Simulation summary

DFT-HSE06 run on Bi1 Br1 Ca4 Te2 in I4/mmm, tetragonal, As_Bi, site fraction 1/5 finished: lattice parameter along the a axis = 6.308 Å, c lattice constant = 12.89 Å, ⟨d⟩ from the doped site to its 6 NNs = 2.983 Å, ΔV/V (per-atom volumes) = -1.188 %
DFT-r2SCAN run on Ir2 Ti3 Zn3 in P-62m, hexagonal finished: lattice parameter along the a axis = 6.994 Å, c lattice constant = 2.952 Å
DFT-r2SCAN run on Ba2 Hf1 Mo1 O6 in Fm-3m, cubic, K_Ba, site fraction 1/8 finished: lattice parameter along the a axis = 8.215 Å, ⟨d⟩ from the doped site to its 12 NNs = 2.934 Å, ΔV/V (per-atom volumes) = -1.039 %
DFT-r2SCAN run on Br4 F2 Rb2 Ta1 in C2/m, monoclinic finished: lattice parameter along the a axis = 9.553 Å, cell parameter along the b axis = 10.59 Å, c lattice constant = 7.019 Å
DFT-r2SCAN run on MgHfZrZn in P4mm, W substituting for Hf, 1 in 8 finished: lattice parameter along the a axis = 3.086 Å, c lattice constant = 8.325 Å, ⟨d⟩ from the doped site to its 12 NNs = 3.079 Å, ΔV/V (per-atom volumes) = -1.812 %
DFT-r2SCAN run on Ti2Ta2Ru3Cu in R3m, Pt substituting for Cu, 1 in 4 finished: lattice parameter along the a axis = 4.396 Å, c lattice constant = 21.70 Å, ⟨d⟩ from the doped site to its 8 NNs = 2.738 Å, ΔV/V (per-atom volumes) = 0.792 %
DFT-r2SCAN run on Ag13 Pd3 in Amm2, orthorhombic, Pt_Ag (site 4 of 7), site fraction 1/26 finished: lattice parameter along the a axis = 8.147 Å, cell parameter along the b axis = 8.014 Å, c lattice constant = 8.174 Å, ⟨d⟩ from the doped site to its 12 NNs = 2.859 Å, ΔV/V (per-atom volumes) = -0.423 %
DFT-r2SCAN run on As1 Fe3 in Pm-3n, cubic finished: lattice parameter along the a axis = 4.625 Å
r²SCAN+rVV10 run on Ge2Sb4SeTe7 in Pm, Pb substituting for Sb (site 3 of 4), 1 in 8 finished: lattice parameter along the a axis = 7.288 Å, cell parameter along the b axis = 4.200 Å, c lattice constant = 14.13 Å, ⟨d⟩ from the doped site to its 6 NNs = 3.139 Å, ΔV/V (per-atom volumes) = -0.366 %
DFT-r2SCAN run on Bi1 Cs4 Cu2 Sb1 in Amm2, orthorhombic finished: lattice parameter along the a axis = 7.091 Å, cell parameter along the b axis = 11.89 Å, c lattice constant = 7.891 Å
DFT-r2SCAN run on O3 Ru1 Ti1 in P2₁/m, monoclinic finished: lattice parameter along the a axis = 5.471 Å, cell parameter along the b axis = 3.133 Å, c lattice constant = 7.065 Å
DFT-r2SCAN run on Al1 Cu2 In1 O4 in Imm2, orthorhombic, Ge_Al, site fraction 1/4 finished: lattice parameter along the a axis = 3.070 Å, cell parameter along the b axis = 22.91 Å, c lattice constant = 5.460 Å, ⟨d⟩ from the doped site to its 6 NNs = 1.970 Å, ΔV/V (per-atom volumes) = 2.040 %